Simulation summary

r2SCAN meta-GGA gives HfTaN in P3m1 an abs(CQ) for Ta of 752 MHz, a frequency of the uppermost Ta NQR line of 161 MHz, an electric field gradient Vzz at N of -0.43 ×10²¹ V/m², an EFG asymmetry (N) of 0.00, an abs(CQ) for N of 0.214 MHz and a frequency of the uppermost N NQR line of 0.161 MHz.

r2SCAN+rVV10 shifted to the HSE06 gap predicts that tetragonal CsRbCa₂Bi₂ in P4mm, No. 99 has a refractive index perpendicular to the c axis at 589 nm of 3.22 and a c-axis refractive index at 589 nm of 3.38.